According to r²SCAN-D4/SMD//B3LYP-D4, the HF-assisted reaction of H2O with Si(OSiH3)3-F (a fluorinated SiO2 model cluster) that breaks the Si-F bond in aqueous solution (3 further explicit waters, etchant at 1 mol/L, associative path) (remark: this method missed its lab check; the change with temperature is unreliable) has a log10 of the per-bond transition state theory rate in s⁻¹ at 80 °C in 1 M etchant of 0.1.
According to r²SCAN-D4/SMD//B3LYP-D4, the aqueous cleavage of the Si-Si bond of Si(GeH3)(SiH3)(OH)-SiH3 (a cluster model of SiGe) by HF2⁻ (3 further explicit waters, etchant at 1 mol/L, associative path) (remark: this method missed its lab check; the change with temperature is unreliable; rough, as its top isn't a saddle) has a log10 of the per-bond transition state theory rate in s⁻¹ at 80 °C in 1 M etchant of 0.8.
At the r²SCAN-D4/SMD//B3LYP-D4 level, the aqueous cleavage of the Si-N bond of Si(OSi(OH)3)(OH)2-NHSiH3 (a cluster model of nitride with silica on it) by OH⁻ (3 further explicit waters, etchant at 1 mol/L, associative path) (remark: this method missed its lab check; the change with temperature is unreliable; ωB97M-V's Si-N barriers are far below those from measured etch rates) shows a log10 of the per-bond transition state theory rate in s⁻¹ at 80 °C in 1 M etchant of 4.8.
According to r²SCAN-D4/SMD//B3LYP-D4, HCl attack on a Ge(OH)3-OGeH3 cluster representing GeO2 with Ge–O bond rupture in aqueous medium (3 further explicit waters, etchant at 1 mol/L, its parts already together, associative path) (remark: this method missed its lab check; the change with temperature is unreliable) has a log10 of the pseudo-first-order Eyring rate constant per bond in s⁻¹ at 80 °C and 1 mol/L preassociated etchant of 6.7.